formula & space group & case & theory & result \\
\hline
AlBi2O6Ru & R-3 & +1% biaxial strain in the (0001) plane & revTPSS & density of states within about 0.2 eV of the Fermi level 0.426 states/eV per atom; spin polarisation near the Fermi level -96.34 %; largest spin moment on one atom 0.726 μB \\
MoPt3Si2 & P4/mmm & - & r2SCAN-L & density of states within about 0.2 eV of the Fermi level 0.664 states/eV per atom \\